(111)-oriented CoSi₂ with a bare surface ending in the atomic planes Si, Co, Si, surface Co atom (bonded to 7 Si, and to Al of the adsorbate; 0.6 Å below the adsorbate-free surface's top heavy atom) beside intact adsorbed AlMeCl2, coverage 0.91 per nm²
functional: PBEsol ΔSCF on r2SCAN+rVV10 geometries
remark: its lab check passed, but had no case like this; at best metastable, as a reacted form is lower
core-level Co 2p3/2 binding-energy shift (relative to the substrate's own line): 0.13 eV

Co(0001) (clean surface), surface Co atom (bonded to 9 Co, and to F of the adsorbate; level with the adsorbate-free surface's top heavy atom; one of 7 alike) beside the adsorbed product of the step WF6 → WF5* + F*, coverage 1.19 per nm²
functional: RPBE ΔSCF on r2SCAN+rVV10 geometries
remark: its lab check passed, but had no case like this; the product may have lower forms; about the mean of a spin-split line
core-level Co 2p3/2 binding-energy shift (relative to the substrate's own line): -0.19 eV